Simulation summary

At the HSE06 on r2SCAN geometries level, an O atom (bonded to 2 In and 2 Zn at 2.04 to 2.19 Å) in amorphous InGaZnO4 generated with a cooling rate of 3 K/ps (defect-free, quenched sample 7) (remark: such values missed their lab check; a learned potential made the glass) shows a C_Q(¹⁷O) of 1.42 MHz.